DFT results

Crystal & Case & Method & Remark & Log10 of the forward rate constant in s⁻¹ (200 °C, per site at unit coverages) & Log10 of the forward rate constant in s⁻¹ (300 °C, per site at unit coverages) & Log10 of the forward rate constant in s⁻¹ (400 °C, per site at unit coverages) & Log10 of the backward rate constant in s⁻¹ (300 °C, per site at unit coverages) \\
\hline
ALD surface step CH$_{3}$OH* + Cl* → CH$_{3}$O* + HCl* on Rh(211) with 5.6 nm⁻² of preadsorbed Cl & surface cell area 1.07 nm² & harmonic transition-state theory on r²SCAN+rVV10//rev-vdW-DF2 & the same calculation in rev-vdW-DF2 missed its lab check on clean surfaces' barriers; the slab's lower magnetic state isn't used & 1.1 & 3.1 & 4.5 & 11.3 \\